Computed values

Formula	Case	Method	Remark	Intensity-weighted average harmonic wavenumber [cm^-1]	Harmonic frequency of the deuterated isotopologue (D replacing H) [cm^-1]
hydroxylated (101) face of α-cristobalite SiO₂ with 4.9 OH nm⁻² present as single silanols	band of the O-H stretch of weakly hydrogen-bonded OH bonded to Si (the higher in wavenumber of 2 such; 2 modes per cell) at the reacting site before the step O-H* + SiMe2(NMe2)2 → O-SiMe2(NMe2)* + HNMe2, A_cell = 1.6 nm²	r2SCAN+rVV10	such values missed their lab check in r2SCAN+rVV10	3773	2748